Ag5Si (space group P-62m) by r2SCAN → average volume per atom 16.8 A^3/atom
TiAgNaRb2Se4 (space group C222), at p = 4 GPa by r2SCAN+D3(BJ)-ATM → average volume per atom 26.7 A^3/atom
AgCo2Ru (space group P3m1), at p = 6 GPa by PET-OMat-S (machine-learned potential) → average volume per atom 13.0 A^3/atom
La2Se3 (space group R-3c) by HSE06 → average volume per atom 33.4 A^3/atom
InHf2N (space group R3m) by AM05 → average volume per atom 16.3 A^3/atom
SnZrScC (space group P63mc) by MACE-MPA-0 (machine-learned potential) → average volume per atom 18.0 A^3/atom
SnCuYSe2S (space group Cc), (100) in-plane biaxial strain of -1.2% by r2SCAN → average volume per atom 23.5 A^3/atom
SnIn3 (space group Pm-3m) by PET-OMat-S (machine-learned potential) → average volume per atom 27.7 A^3/atom
MoZn3O6 (space group R3), (0001) in-plane biaxial strain of +2% by r2SCAN+D3(BJ)-ATM → average volume per atom 11.1 A^3/atom
AuNi2Y3 (space group P4/mmm) by MACE-MPA-0 (machine-learned potential) → average volume per atom 20.9 A^3/atom
RuSc2PbO6 (space group R3) by SevenNet-l3i5 (machine-learned potential) → average volume per atom 13.0 A^3/atom
Sn3GeS2Se6 (space group P3m1), +1.6% biaxial strain in the (0001) plane by LDA → average volume per atom 23.0 A^3/atom
SnB2O3Cl2 (space group P31m) by SCAN+rVV10 → average volume per atom 13.0 A^3/atom
Ag5Pt (space group P2/m) by PBEsol → average volume per atom 16.3 A^3/atom
SnAlGa4Ni6 (space group I4/mmm) by MACE-MPA-0 (machine-learned potential) → average volume per atom 12.9 A^3/atom
CaCo2O6 (space group P-31m), +2.25% uniaxial strain along [11-20] by HSE12s → average volume per atom 11.5 A^3/atom